DFT results

r2SCAN+rVV10 gives the LiInGe2O6 (110) surface (C2/c) an ionization energy of 7.69 eV.

r2SCAN+rVV10 predicts that the (210) surface of HgCl2 (Pnma) has an ionization energy of 8.02 eV.

r2SCAN+rVV10 gives the ordered Mg0.5Cd0.5Te (11-20) surface (R3m) an ionization energy of 5.80 eV.

r2SCAN gives the Tl2PbZrSe4 (100) surface (C2/c) an ionization energy of 4.21 eV.

r2SCAN gives the (102) surface of SrVO2(PO4) (P21/c) an ionization energy of 7.33 eV.

r2SCAN+rVV10 predicts that the (100) surface of Cd2ZnSe2S (Imm2) has an ionization energy of 6.00 eV.

r2SCAN+rVV10 predicts that the BaIn4Se7 (100) surface (Pmn2_1) has an ionization energy of 5.06 eV.

r2SCAN predicts that the calcite-type GaBO3 (10-14) surface has an ionization energy of 7.77 eV.